DFT results

C$_{5}$H$_{4}$P$_{2}$O$_{3}$Se$_{2}$ in #2 by r2SCAN+D4 -> direction-averaged hole mass m$_{h}$ (harmonic mean) 2.021 m_0
CoPdNi4 in C2/m, -1.5% uniaxial strain along [100] by HSE06 -> calculated bandgap energy 0.00 eV
O5 Ta2 in #55, +2% axial strain along [100] at fixed cross-section by mBJ -> electron band mass 0.83 m_0
Mg1 O4 Sn1 Zn2 in #25 by WC -> electron band mass 0.53 m_0